DFT results

Ca2Mn2Ni5F18 in P-1; PBE+U; net magnetization 0.15 μB/atom
Ru₂BaSrO₆ in No. 225, pressure: 4 GPa; PBEsol; net magnetization 0.29 μB/atom
VTi₂PbO₇ in No. 11; r2SCAN; net magnetization 0.09 μB/atom
ReWS₃Se in No. 156; r2SCAN; net magnetization 0.14 μB/atom